Simulation summary

crystal  symmetry  case  functional  result
ordered Hf0.5Ti0.5GeO4  I-4  (001)-plane biaxial strain: +0.8%  GGA-PBEsol  median of the optical transition energies 7.043 eV; ΔE vs. the undeformed cell 1.754 meV/atom; mean in-plane stress (negative in compression) 3.920 GPa
Ba7Bi3O2  I4/mmm  -  GGA-PBEsol  volume 34.0 A^3/atom
TiNb3Co7Cu  R3m  -4.5% uniaxial strain along [11-20]  MACE-MPA-0 (machine-learned potential)  volume 12.7 A^3/atom
Li4HfS4  I-42m  -  HSE  theoretical smallest valence-to-conduction band gap at the same k-point 4.629 eV; mh* (harmonic average over directions) 1.570 m_e
Sr4Al5La  P4/mmm  -  r²SCAN  enthalpy of formation -0.16 eV atom⁻¹
AlGaP2Te4Se4  P1  +0.5% uniaxial strain along [100]  HSE  maximum distance from Se to its first-shell neighbors 2.444 Å; mean lateral strain ε_lat -0.125 %
Au2GaSn2  Cmc2_1  +2.4% [010] uniaxial strain  HSE12s  volume 24.4 A^3/atom
Sr2PtCoSi2  P-4m2  -  DFT-LDA  electronic DOS in a window of about ±0.2 eV centered on the Fermi energy 0.457 states/eV per atom
Ca2CoI6  P-31m  at 1 gigapascals  HSE  max. atomic spin moment ms 2.600 μ_B
ordered HgSn0.5Si0.5P2  I-4  lattice fixed to that of Hg2GeSiP4  PBE0  theoretical electronic band gap 2.27 eV
CaRuPtSi2  I-4m2  -  GGA-PBEsol  volume 16.6 A^3/atom
Ge2BiIn3Te8  Pm  -  r²SCAN+rVV10  volume 30.7 A^3/atom